Calculations on a vacancy of O next to a vacancy of Si in alpha-quartz SiO2 [P3221] (charge -1, spin 1/2, about C1 symmetry, nucleus: O with 2 Si at 1.67 Å, part of the defect, 2.77 Å from the atom with the most spin) with HSE06 yield a ¹⁷O A-tensor eigenvalue of smallest magnitude of 0.66 MHz, a ¹⁷O A-tensor eigenvalue of intermediate magnitude of 1.20 MHz, a ¹⁷O A-tensor eigenvalue of largest magnitude of 1.52 MHz and a core correction A1c to the ¹⁷O Fermi-contact hyperfine coupling of -0.03 MHz.

Calculations on the complex formed by substitutional C on the O site and substitutional F on the O site in m-hafnium oxide (charge +2, spin 1/2, on the O site with 3 Hf at a mean 2.08 Å and the O site with 3 Hf at a mean 2.08 Å, about C1 symmetry, nucleus: O with 4 Hf at 2.09 to 2.23 Å, 2.68 Å from the atom with the most spin) with HSE06 yield a ¹⁷O A-tensor eigenvalue of smallest magnitude of -3.57 MHz, a ¹⁷O A-tensor eigenvalue of intermediate magnitude of -3.69 MHz, a ¹⁷O A-tensor eigenvalue of largest magnitude of -9.92 MHz and a core correction A1c to the ¹⁷O Fermi-contact hyperfine coupling of 1.39 MHz.